Mg3CuTi4N8 [P1]; DFT-r2SCAN; density of states within about 0.4 eV of the Fermi level: 0.071 states/eV per atom
TaV3Pd4 [Amm2]; DFT-PBEsol; density of states within about 0.4 eV of the Fermi level: 0.900 states/eV per atom; energy relative to the I4mm order: -13.40 meV/atom
Zr4S6SeTe [P3m1], same cell size and shape as Pt4S6SeTe; rev-vdW-DF2; density of states within about 0.4 eV of the Fermi level: 0.239 states/eV per atom
Co6PtGe4 [P3m1]; vdW-DF2; density of states within about 0.4 eV of the Fermi level: 1.024 states/eV per atom; spin polarisation near the Fermi level: -36.98 %; largest spin moment on one atom: 1.370 μB
VWO5 [C2/c]; DFT-PBEsol; density of states within about 0.4 eV of the Fermi level: 0.378 states/eV per atom
Ir4Mn [C2/m]; PBEsol+SOC; density of states within about 0.4 eV of the Fermi level: 0.966 states/eV per atom; largest spin moment on one atom: 2.215 μB; largest orbital moment on one atom, in size: 0.093 μB
Sr2Ca2Ga3GeN4 [Pm], same cell size and shape as Sr2Ca2Si3GeN4; MS-B86bl; density of states within about 0.4 eV of the Fermi level: 0.176 states/eV per atom
FeCo4Pt6Rh [Pmm2]; vdW-DF; density of states within about 0.4 eV of the Fermi level: 1.161 states/eV per atom; spin polarisation near the Fermi level: -43.22 %; largest spin moment on one atom: 2.998 μB